Computed values

Task: estimate the strained cells' levels (r2SCAN, without spin-orbit coupling) result for B3 BeTe (temperature: 900, bands: hse06, carriers: electrons, doping: 19).
Answer: electron DP constant 2.8 eV

Q: What does strained cells' levels (r2SCAN, without spin-orbit coupling) give for AgCuB2Se4 (P2221)?
A: The electron DP constant is 2.7 eV.